Computed values

[MACE-MPA-0 (machine-learned potential)] TaMo6 [R-3m]: volume = 16.0 Å³/atom
[DFT (r2SCAN)] Ni3AgSn2Sb [Cm]: volume = 17.2 Å³/atom